DFT results

Compound & System & Functional & Remark & Length of the newly formed Ta–N bond in the product [angstrom] \\
\hline
β-Si₃N₄(0001) surface with 6.0 NH₂/nm² and 6.0 NH/nm² & reaction N-H* + N-Ta(NH2)4* → (N)2Ta(NH2)3* + NH3 (condensation; following N-H* + TaCl5 → N-TaCl4* + HCl and then N-TaCl4* + NH3 → N-TaCl3(NH2)* + HCl and then N-TaCl3(NH2)* + NH3 → N-TaCl2(NH2)2* + HCl and then N-TaCl2(NH2)2* + NH3 → N-TaCl(NH2)3* + HCl and then N-TaCl(NH2)3* + NH3 → N-Ta(NH2)4* + HCl; the grafted Ta is bonded to one NH of the surface), 1.50 nm² supercell & r²SCAN+rVV10 & may be largely strain & 2.10 \\